First-principles data

With PBEsol ΔSCF on r2SCAN+rVV10 geometries, we obtain for an O atom (in C7H11HfO2; bonded to C and Hf; accepting an H bond from O) of the adsorbed product of the step O-Hf(MeCp)2(OMe)* + H2O → O-Hf(MeCp)(OH)(OMe)* + MeCpH (earlier: Hf(MeCp)2Me(OMe) binds at O-H and loses Me as CH4) on α-cristobalite SiO₂(101) surface with 4.9 single silanol groups per nm² (surface concentration Γ = 0.61 nm⁻²) (remark: its lab check passed, but had no case like this; the product may have lower forms) an O 1s binding energy (referenced to the vacuum level of the adsorbate-free surface, calibrated to one measured line) of 537.40 eV and a XPS chemical shift of O 1s from the substrate component of -0.54 eV.
With rev-vdW-DF2//r2SCAN+rVV10, we obtain for a rearranged form of amorphous InGaZnO4 with OH, after replacing 1.7 OH per nm² by F (1.16 nm² cell) (remark: one patch of a glass that a learned potential made) a vacuum level offset between the modified and unmodified surfaces (modified minus unmodified), referenced to the bulk-like region of the slab of 0.52 eV.